Calculated properties

Ca on Y's site next to a vacancy of O in cubic Y2O3 [Ia-3] (charge 0, spin 1/2, on the Y site with 6 O at a mean 2.28 Å, about C1 symmetry, nucleus: Y with 5 O at 2.20 to 2.31 Å, 4.24 Å from the atom with the most spin) was studied in DD-PBE0 on HSE06 geometries (remark: the isotropic part lacks core polarization), where its isotropic HFCC of ⁸⁹Y equals -70.0 MHz and its anisotropic ⁸⁹Y hyperfine parameter b (A∥ = a + 2b) equals -4.77 MHz.